According to optB88-vdW//r2SCAN+rVV10, the reaction Ru(tmm)(CO)3 → C7H5O3Ru* + H* (by C-H scission; Ru(tmm)(CO)3 = tricarbonyl(trimethylenemethane)ruthenium) at a full inhibitor layer of acetylacetone (enol) (bound by Hacac → C5H7O2* + ½ H2; 2.5 per nm²) on bare Ru(0001) surface (1.57 nm² cell) (remark: not checked against measurements) has an apparent barrier (transition state vs. separated reactants) of 1.32 eV, a ΔE‡ (from the adsorbed state) of 2.01 eV, an ETS(inhibited) − ETS(uninhibited), each at its best site of 4.04 eV and a reaction energy with the products still adsorbed, referenced to the separated reactants of 0.53 eV.

At the harmonic transition-state theory on rev-vdW-DF2 level, AlH2I* → AlHI* + H* on Al/Sc-terminated Al3Sc(111) (remark: this method missed its lab check on barriers) shows a log10 k_fwd (s⁻¹) at 200 °C of 11.9, a log10 k_fwd (s⁻¹) at 300 °C of 11.9, a log10 k_fwd (s⁻¹) at 400 °C of 11.9, a log10 of the backward rate constant in site⁻¹ s⁻¹ at 300 °C and unit coverages of 8.9 and a base-10 logarithm of the reactive sticking coefficient at 300 °C of 0.0.

According to HSE06-D3(BJ) on r2SCAN+rVV10 geometries, 2L WSe2 (parallel, AbA/AbA) (under a vertical pressure of 8 GPa, sites lettered from the bottom, anions in capitals) (remark: not checked against measurements; sensitive to the layer spacing, which this method didn't relax) has a stacking energy (enthalpy) relative to AbA BcB of 433.41 meV per unit cell.

According to transition-state theory on r2SCAN+rVV10 (no better than guessing on published processes), the initial uptake of tricarbonyl(1,3-cyclohexadiene)ruthenium after the inhibitor (dimethylamino)trimethylsilane (100 Pa; a layer with a one-molecule gap in each cell wherever it stays, which leaves SiOCH with none) on clean Ru(0001) vs. methylated amorphous SiO2 as a proxy for SiOCH, with Si-CH3 and OH densities of 2.8 and 1.4 nm⁻² (precursor at 10 Pa) (remark: this method missed its lab check on sticking probabilities; first steps on ideal surfaces, not a film's selectivity; one patch of a glass that a learned potential made; the limits are for a further step that takes 1 s or no time; the slab may have a lower form; this approach missed its lab check on selectivity; uptake on Ru(0001) may be too high) has a lower bound on log10 of the ratio of uptake rates, Ru(0001) to SiOCH, at 150 °C of 14.6, a lower bound on log10 of the ratio of uptake rates, Ru(0001) to SiOCH, at 250 °C of 13.1, a lower bound on log10 of the ratio of uptake rates, Ru(0001) to SiOCH, at 350 °C of 12.0, an upper limit of log10 of the uptake rate on Ru(0001) over that on SiOCH at 150 °C of 15.6, an upper limit of log10 of the uptake rate on Ru(0001) over that on SiOCH at 250 °C of 15.1 and an upper limit of log10 of the uptake rate on Ru(0001) over that on SiOCH at 350 °C of 13.5.

According to DFT (r2SCAN), a Zn atom (bonded to 4 O; 3.98 Å from the defect) at an O vacancy holding one H (charge -1; as H on metal; the missing O was bonded to 2 Ga and 1 Zn; nearest metals Ga at 1.8 Å, Ga at 1.9 Å, Zn at 2.4 Å, Zn at 3.1 Å and Zn at 3.3 Å) in low-density amorphous structure of InGaZnO4 at 5.24 grams per cubic centimetre (remark: such values missed their lab check; a learned potential made the glass; metals trap two of the electrons, and in HSE06 such forms are almost never as stable as charge +1) has a C_Q(⁶⁷Zn) of -15.7 MHz and an electric-field-gradient (EFG) asymmetry η of 0.31.

According to ωB97X-D3(BJ), the gas-phase reaction between MoO2F2 and H2 yielding the addition product MoH(O)(OH)F2 has an entropy of the singlet transition state relative to the separated reactants at 298 K and 1 bar of -112.1 J/(mol K) and a ΔZPE‡ (singlet, relative to separated reactants) of 11.1 kJ mol⁻¹.

At the scalar-relativistic r2SCAN level, the Tc–I pair (neutral atoms, isolated) (lowest electronic state found, relative to the separate atoms) (remark: not checked against measurements) shows a potential energy of interaction with the atoms 0.35 Å apart of 8708.5 eV, a potential energy of interaction with the atoms 0.4 Å apart of 5998.8 eV, a potential energy of interaction with the atoms 0.45 Å apart of 4326.4 eV, a potential energy of interaction with the atoms 0.5 Å apart of 3220.2 eV, a potential energy of interaction with the atoms 0.6 Å apart of 1845.4 eV and a potential energy of interaction with the atoms 0.7 Å apart of 1066.3 eV.

At the HSE06 on r2SCAN geometries level, an O atom (bonded to 4 In; 2.82 Å from the defect) at interstitial H (charge -1; as H on metal; nearest metals In at 1.8 Å, In at 1.9 Å, In at 3.2 Å, In at 3.3 Å and In at 3.4 Å) in amorphous In2O3 (remark: such values missed their lab check; a learned potential made the glass; usually not the lowest form at this charge; includes a lasting rearrangement of the glass) shows a C_Q(¹⁷O) of 3.93 MHz.

At the r2SCAN+rVV10//rev-vdW-DF2 level, NH2 adsorbed on the Ir(211) surface (remark: the same calculation in rev-vdW-DF2 missed its lab check) shows a formation energy with NH3(g) and H2(g) as reference states of -1.43 eV.

At the r2SCAN+rVV10 level, a surface Ru atom (bonded to 6 Al and 4 Ru, and to Si and I of the adsorbate; 0.2 Å above the adsorbate-free surface's top heavy atom) beside reacted SiH2I2 (split into SiH (on Ru), H (on Ru), I (on Ru) and I (on Al and Ru)) on clean (110) surface of RuAl (coverage 1.00 per nm²) (remark: other products may be lower) shows a shortest Ru-Al bond distance of 2.60 Å, a longest Ru–Al bond of 2.76 Å, a shortest Ru–Ru bond of 2.98 Å, a longest Ru–Ru bond length of 3.14 Å, a Ru–Si(ads) bond length of 2.29 Å and a Ru–I(ads) bond length of 2.72 Å.

According to HSE06 on r2SCAN+rVV10 geometries, polar orthorhombic (Pca21) ZrO2 with Y on 6.25% of the cation sites and F on 3.12% of the anion sites (stress-free, one quasi-random Zr30Y2O62F2 cell, uniform polarization reversal with oxygen crossing the cation planes, through Pbcm) has a theoretical energy gap (at the transition state) of 5.6 eV.

At the PBE0-D3(BJ)//ωB97X-D3(BJ) level, the gas-phase dissociative ionization e⁻ + Ti(OMe)4(OH2) → Ti(OMe)3(OH2) + OCH3⁺ (rearranged) + 2 e⁻ (remark: not checked against measurements) shows a thermodynamic threshold energy at 0 K of 11.09 eV.